compound & symmetry & method & remark & result \\
\hline
trigonal NiRe$_2$O$_8$ & P-3m1 & rVV10 & - & directionally averaged hole effective mass (harmonic mean) 3.402 m₀; largest local spin magnetic moment μ$_{spin}$ 1.622 μ_B \\
tetragonal Ag$_3$AsS$_4$ & I-42m & r2SCAN+D3(BJ)-ATM & doubtful & directionally averaged hole effective mass (harmonic mean) 0.906 m₀ \\
monoclinic In$_3$GaTeSeS$_2$ & Pm & LDA & - & directionally averaged hole effective mass (harmonic mean) 0.359 m₀ \\
tetragonal LuScV$_2$O$_8$ & I-4 & LAK & doubtful & directionally averaged hole effective mass (harmonic mean) 2.029 m₀ \\